First-principles data

| Compound | Space group | System | Method | Result |
|---|---|---|---|---|
| monoclinic LiAgMn2F6 | P2_1/m | - | PBE+U | volume 13.0 Å³ per atom |
| orthorhombic Nb2S3Te | Imm2 | - | PBE+D3(BJ) | volume 20.6 Å³ per atom |
| trigonal RuPt2 | P-3m1 | - | TPSS | density of states within about 0.2 eV of the Fermi level 1.320 states/eV per atom; mean Fermi velocity 4.061 10⁵ m/s |
| orthorhombic GeSi3O8 | Cmmm | (001) biaxial strain, ε = +0.8% | DFT (PBEsol) | hole mass (harmonic mean over directions) 1.294 m_e; energy relative to the unstrained cell 1.534 meV/atom; mean in-plane stress, positive in tension 3.605 GPa |